We ran SevenNet-l3i5 (machine-learned potential) on Zn2SnCaO4 in C2/m and found that its bulk modulus is 82 GPa. When gamma-sodium ferrite (initialized in the P212121 phase) is calculated with SCAN (remark: not the ground state; doubtful: it includes the strain energy of another functional's geometry), the total energy with respect to the P41212 structure is 0.12 meV/atom. We ran DFT-PBE on ordered CdS0.4Se0.6 in I-4m2 and found that its formation energy is -0.62 eV/atom. When ordered Ga0.5Al0.5P0.875As0.125 in P3m1 (under uniaxial strain of +1% in the [0001] direction) is calculated with DFT-PBEsol, the conduction-band effective mass is 0.30 m_0.